First-principles data

Crystal, Space group, System, Functional, Remark, Result
"H-abstraction step of adsorbed Mo((CH3)3CN)2(N(CH3)2)2 on Mo(321) at an Al areal density of 5.4 nm⁻², yielding Mo((CH3)3CN)2(CH3NCH2)(N(CH3)2)* and H*", -, supercell area of 1.67 nm², rev-vdW-DF2, -, "C–H distance in the transition state, breaking bond 1.44 Å; magnitude of the imaginary vibrational wavenumber at the saddle point, slab kept rigid 660 cm-1; Bader charge on the adsorbate in the transition state (net) -2.17 e; zero-point energy correction to the forward activation energy -0.17 eV"
clean adatom/rest-atom reconstructed Si(111)-(2×2) after uptake of 3.9 HF/nm², -, 1.53 nm² supercell, r2SCAN+rVV10, "a rebuilt layer, which a real surface needn't reach; from a provisional projection", "ICOHP(F-Si), mean for added F bonded to 1 Si -8.23 eV; mean ICOBI per F–Si bond, added F with 1 Si neighbours 0.67"
h-BN, P63/mmc, "Al on B's site next to C on N's site, at the measured lattice, charge +1, atom: Al with 3 N at 1.78 to 1.98 Å and 1 C at 1.91 Å, part of the defect", PBEsol ΔSCF on r2SCAN geometries, "such values missed their lab check, which had only other elements; less sure, as charge may have moved towards the hole", ΔE_B(Al 2p) relative to Al_B (q = 0) 1.27 eV
MgZnO2 (Pmc21) with In on 6.25% of the Zn sites (1.3×10²¹ cm⁻³), -, "ordered alloy, periodic array of neutral dopants, at the undoped r2SCAN lattice, no spin-orbit coupling", HSE06 on r2SCAN geometries, not checked against measurements, Ω_cell × rms electron–dopant matrix element M_kk′ for k and k′ 0.74 Å⁻¹ apart at 1.26 eV from the band edge 190 eV Å³
a-SiO2 with 2.1 OSiMe3/nm² and 2.1 OH/nm², -, "etch step (*O)3Si(OH) + HF(g) + NH3(g) → (*O)2SiF(OH) + *OH + NH3(g) (HF breaking the Si-O back bond, with NH3 as the proton's relay), reaction site: Si, initial bonds to O: 1.60, 1.61, 1.62 and 1.65 Å, bond broken: 1.61 Å, cell area: 1.45 nm²", HSE06-D3(BJ)//r2SCAN+rVV10 with a ωB97M-V cluster correction, r2SCAN+rVV10 missed its lab check on barriers; a lower path may exist; a proton is already shared or passed in the adsorbed state; one patch of a glass that a learned potential made; one site of one small amorphous model, forward barrier from the adsorbed state 1.55 eV
Ge(111):H with one H per top Ge, -, "etch step (*Ge)GeCl3 + Cl(g) → *Ge• + GeCl4(g) (Cl• breaking the last Ge-Ge back bond), 1.25 nm² supercell", HSE06-D3(BJ)//r2SCAN+rVV10, this method missed its lab check on barriers; a barrierless path may exist; any barrier to the etchant's arrival is left out; its electronic state is in doubt; semilocal DFT tends to lower or remove radicals' barriers; the saddle covers only a later part of the step; the saddle covers only part of the step, reverse barrier from the adsorbed products 0.09 eV
beta-silicon nitride, "P63/m, no. 176", "Mg(Si)–H(i) center, lowest-energy configuration for each charge state", HSE, the pair may not be bound; not checked against measurements, (-1/-3) defect level above the top of the valence band 4.68 eV; pressure coefficient of the (-1/-3) transition level relative to the valence band maximum 11 meV/GPa; rate of change with pressure of E_C − E_T for the (-1/-3) level 3 meV/GPa
the reaction RhCl(CO)2* + Si* → Rh(CO)2* + SiCl* on Rh(211) precovered with 3.7 Si per nm², -, 1.07 nm² cell, RPBE//rev-vdW-DF2, a bond is so stretched that an adsorbate may be little more than its pieces; a ligand is bound by another atom than usual; an adsorbed state may be short-lived; it may split as it lands, E_a relative to separately adsorbed reactants 0.69 eV
zirconium disilicide, "Cmcm, no. 63", "Mo(Zr) center, chemical potentials bounded by the elemental phases or spontaneous vacancy formation, competing compounds not considered", RPBE on r2SCAN geometries, not checked against measurements, "solution energy of Mo under Zr-rich conditions, relative to bulk Mo 1.90 eV; solution energy of Mo under Si-rich conditions, relative to bulk Mo 0.24 eV"
gaseous Ta(OMe)4, -, name: tetramethoxotantalum, G0W0@ωB97X-D3(BJ)//ωB97X-D3(BJ), not checked against measurements, "electron binding energy of occupied level 13, numbered downward from the highest with degenerate levels taken together 21.9 eV; electron binding energy of occupied level 14, numbered downward from the highest with degenerate levels taken together 30.1 eV; electron binding energy of occupied level 15, numbered downward from the highest with degenerate levels taken together 30.5 eV"
overall reaction 5 TiCl4(g) + 13 SiH3CH3(g) → Ti5Si3(s) + 10 SiCl2(g) + 13 H2(g) + 13 CH4(g), -, -, ωB97M-V with measured sublimation enthalpies and rev-vdW-DF2's formation energy of the solid, this method missed its lab check, "change in enthalpy on reaction, ΔH, at 298 K 7.83 eV"
N on O's site in amorphous Ga-Zn oxide (Ga:Zn = 1:1), -, "at an O site originally bonded to Ga at 1.85 Å, Ga at 1.89 Å, Zn at 1.97 Å", HISS, "a learned potential made the glass; not checked against measurements, and a related check on crystals missed; a single hole may be bound too weakly; one site in one model", (+1/0) defect level below the bottom of the conduction band 2.17 eV; (+1/0) defect level above the top of the valence band 1.58 eV